DFT results

[PBE+U] H2CdSnO4 [Pm]: electron effective mass = 0.25 m_e
[PBEsol] BaCd2PAs [P4mm] (remark: doubtful: the gap is so narrow that the bands may be inverted): electron effective mass = 0.20 m_e
[PBEsol] Cd3ZnS2Se2 [Cmm2]: electron effective mass = 0.09 m_e
[PBE] ordered Hf0.25Zr0.75O2 [Pmmm], at p = 3 GPa: electron effective mass = 0.83 m_e
[revPBE] GaSc2H9 [P-3m1]: electron effective mass = 1.29 m_e
[rev-vdW-DF2] ordered W0.25Mo0.75O2 [P-6m2]: electron effective mass = 0.65 m_e
[PBEsol+U] TiGeSi2O8 [P3m1] (remark: doubtful): electron effective mass = 1.27 m_e
[rVV10] In2B3N3P2 [Cm], at p = 5 GPa: electron effective mass = 0.50 m_e
[PBE] BeAl2O4 [Pnma], +2.25% shear strain between [001] and [100]: electron effective mass = 0.42 m_e
[PBE+D3] ordered InSe0.5S0.5 [R3m]: electron effective mass = 0.11 m_e
[AM05] HfSi7C8 [P3m1]: electron effective mass = 1.24 m_e
[GLLB-SC] cubic PbTiO3 [Pm-3m], at 8 GPa: electron effective mass = 0.83 m_e